First-principles data

compound	symmetry	case	theory	result
PdHg6	R-3m	on the lattice of PdAu6	DFT (PBEsol)	density of states within about 0.2 eV of the Fermi level 0.344 states/eV per atom
YC	F-43m	-	SOGGA11	density of states within about 0.2 eV of the Fermi level 1.100 states/eV per atom; mean Fermi velocity 3.262 10⁵ m/s; energy relative to the Cmcm structure 476.1 meV/atom